Task: estimate the r²SCAN result for a substitutional yttrium impurity at the aluminum site neighboring a substitutional carbon impurity at the nitrogen site in aluminum nitride (remark: C_N–Y_Al(+4) may not be converged; C_N(+4) may not be converged).
Answer: complex binding energy for C_{N}[+4] + Y_{Al}[0] -> (C_{N}-Y_{Al})[+4] (positive = bound) 1.40 eV

Task: estimate the r²SCAN with HSE06 band edges result for the sulfur vacancy in BaLa2ZnS5 (I4/mcm, no. 140) (site 4c at 0 0 0, in the growth that favours it most) (remark: further charges may be stable).
Answer: formation energy E_f of the defect with charge +2 for a Fermi level at the top of the valence band -2.64 eV and formation energy E_f of the defect with charge +1 for a Fermi level at the top of the valence band -0.48 eV

Task: estimate the HSE result for a substitutional yttrium impurity at the hafnium site neighboring a substitutional aluminum impurity at the hafnium site in hafnium oxide (Pca2_1, no. 29) (remark: the host may rearrange around Al_Hf–Y_Hf(+1); the host may rearrange around Al_Hf(+1)).
Answer: complex binding energy for Al_{Hf}[+1] + Y_{Hf}[0] -> (Al_{Hf}-Y_{Hf})[+1] (positive = bound) 1.37 eV

Task: estimate the r²SCAN+rVV10 with HSE06 band edges result for the tellurium vacancy in Ag2HgSnTe2S2 (C2, no. 5) (in the growth that favours it most) (remark: further charges may be stable).
Answer: formation energy E_f of the defect with charge 0 for a Fermi level at the top of the valence band 1.11 eV

Task: estimate the r²SCAN result for a (1 0 0)-oriented CdZnGe2As4 surface (I-4, no. 82) (top layer 2 As, then CdZnGe2).
Answer: E_surf 0.66 J m⁻²

Task: estimate the HSE result for the oxygen vacancy in Ag6Mo10O33 (P-1, no. 2) (site 2i at 0.11 0.67 0.02) (remark: further charges may be stable).
Answer: transition level (0/+2) above E_v 2.10 eV and transition level (0/+2) below E_c 1.02 eV

Q: What does r²SCAN give for a randomly substituted solid solution of Y5Ge0.75Ga2.25 (P6_3/mcm, no. 193)?
A: The volume per atom is 26.1 Å³ per atom.

Q: What does HSE give for a randomly substituted solid solution of MoSe1.879Te0.121 (R3m, no. 160)?
A: The calculated bandgap is 1.41 eV.

Q: What does HSE give for a randomly substituted solid solution of Ca0.75Sr0.25SnO3 (Pnma, no. 62)?
A: The calculated E_gap with SO coupling is 3.98 eV, the calculated minimum vertical gap between the valence and conduction bands is 4.21 eV and the calculated bowing constant of the band gap is 0.23 eV.

Task: estimate the HSE result for a substitutional manganese impurity at the magnesium site in magnesium orthotellurate (R-3, no. 148).
Answer: double donor level (+1/+2) above E_v 0.95 eV, double donor level (+1/+2) below E_c 4.15 eV, donor level (0/+1) above E_v 2.24 eV and donor level (0/+1) below E_c 2.86 eV

Q: What does r²SCAN give for a dilute Cu solute in Ta5N6 (P63/mcm) (remark: it replaces Ta; with a chemical potential of -1.7 eV for the replaced atom)?
A: The ΔH_sol (elemental solute reference) is -0.10 eV.

Q: What does r²SCAN give for a (0 0 1)-oriented manganese aluminum germanide surface (Pnma, no. 62) (top layer Al, then Ge)?
A: The direction-averaged surface stress (tensile positive) is 1.0 N/m.

Task: estimate the r²SCAN with HSE06 band edges result for Li on Be's site in BeO (P42/mnm) (remark: further charges may be stable).
Answer: acceptor level (-1/0) above E_v 1.94 eV and acceptor level (-1/0) below E_c 7.20 eV

Task: estimate the HSE result for a substitutional fluorine impurity at the selenium site in W3Se4S2 (P-6m2, no. 187) (site 2g at 0 0 0.4) (remark: further charges may be stable; The perfect crystal gains by a distortion that a defect or a carrier set off in another calculation, so it is probably unstable at 0 K, and these numbers are for the undistorted form).
Answer: donor level (0/+1) above E_v 0.91 eV and donor level (0/+1) below E_c 0.16 eV

Task: estimate the HSE result for a substitutional nitrogen impurity at the oxygen site neighboring a substitutional nitrogen impurity at the oxygen site in rutile germanium dioxide (P4_2/mnm, no. 136).
Answer: metastable double donor level (+1/+2) above E_v 1.63 eV, metastable double donor level (+1/+2) below E_c 2.11 eV, metastable donor level (0/+1) above E_v 1.27 eV and metastable donor level (0/+1) below E_c 2.47 eV

Q: What does HSE give for a vacancy of Si next to interstitial H in diamond cubic Si (Fd-3m)?
A: The complex binding energy for V_{Si}[0] + H_{i}[+1] -> (V_{Si}-H_{i})[+1] (positive = bound) is 1.81 eV, the complex binding energy for V_{Si}[-1] + H_{i}[+1] -> (V_{Si}-H_{i})[0] (positive = bound) is 2.34 eV and the complex binding energy for V_{Si}[0] + H_{i}[-1] -> (V_{Si}-H_{i})[-1] (positive = bound) is 2.44 eV.

Q: What does DD-RSH-CAM give for antisite zinc on the selenium sublattice in ZnBe3Se4 (P-43m, no. 215)?
A: The double acceptor level (-2/-1) above E_v is 3.93 eV and the double acceptor level (-2/-1) below E_c is 0.06 eV.

Task: estimate the HSE result for the oxygen vacancy in antimony phosphate (P2_1/m, no. 11) (site 4f at 0.18 0.57 0.23) (remark: further charges may be stable).
Answer: transition level (0/+2) above E_v 2.38 eV and transition level (0/+2) below E_c 3.08 eV

Q: What does r²SCAN give for the dilute limit of Al doping in Y7Rh3 (P6_3mc, no. 186) (remark: it replaces Y; with a chemical potential of -0.11 eV for the replaced atom)?
A: The ΔH_sol (elemental solute reference) is -0.24 eV.

Task: estimate the r²SCAN result for a (1 1 1)-oriented CaAu3Ga surface (Pa-3, no. 205) (top layer 3 Au, then 3 Ga).
Answer: outward relaxation of surface Au atoms relative to the slab center -0.32 Å

Q: What does r²SCAN with HSE06 band edges give for a substitutional chlorine impurity at the oxygen site in Ge(SeO3)2 (Pa-3, no. 205) (in the growth that favours it most)?
A: The midgap formation energy is 2.44 eV.

Task: estimate the HSE result for a substitutional boron impurity at the silicon site neighboring a substitutional boron impurity at the silicon site in zinc blende Si0.5Ge0.5 (an ordered alloy) (remark: B_Si–B_Si(-2) can rearrange into a lower defect).
Answer: defect magnetic moment μ in the q = -2 state 0 μ_B

Q: What does DD-RSH-CAM give for the nitrogen vacancy in C6H4N4O3Zn (P2_1/c, no. 14) (site 4e at 0.36 0.02 0.89) (remark: further charges may be stable)?
A: The donor level (0/+1) above E_v is 4.42 eV and the donor level (0/+1) below E_c is 1.59 eV.

Q: What does r²SCAN+rVV10 give for a randomly substituted solid solution of Pb0.867Hg0.133Te (Fm-3m, no. 225)?
A: The ΔH_f is -0.42 eV/atom.